First-principles data

crystal  system  functional  closest carbon–scandium contact distance [Å]
atomic C on the Al/Sc-terminated Al3Sc(111) surface  1.1 C atoms/nm², most stable site  rev-vdW-DF2  2.43